First-principles data

Formula & Space group & Case & Theory & Result \\
\hline
Ba$_2$Sc$_2$(B$_2$O$_5$)(BO$_3$)$_2$ & C2/c & at 300 K & DFT-r2SCAN & lattice thermal conductivity (a) 1.9 W/(m K); lattice thermal conductivity (b) 1.6 W/(m K); lattice thermal conductivity (c) 1.7 W/(m K) \\
RbVO$_3$ & Pbcm & at 300 K & DFT-r2SCAN & lattice thermal conductivity 1.5 W/(m K); isotopically pure lattice thermal conductivity 1.5 W/(m K); lattice thermal conductivity in 100 nm grains 1.4 W/(m K); lattice thermal diffusivity 0.80 mm²/s; heat capacity weighted anharmonic linewidth percent of frequency 5.0 \\
SrMg2(PO4)2 & P-3 & at 300 K & DFT-r2SCAN & lattice thermal conductivity 2.3 W/(m K); isotopically pure lattice thermal conductivity 2.3 W/(m K); lattice thermal conductivity in 100 nm grains 2.0 W/(m K); lattice thermal diffusivity 1.2 mm²/s; heat capacity weighted anharmonic linewidth percent of frequency 2.9 \\
MgZrWO$_6$ & P4$_2$nm & at 300 K & DFT-r2SCAN & lattice thermal conductivity (a) 3.1 W/(m K); lattice thermal conductivity (b) 3.1 W/(m K); lattice thermal conductivity (c) 2.5 W/(m K) \\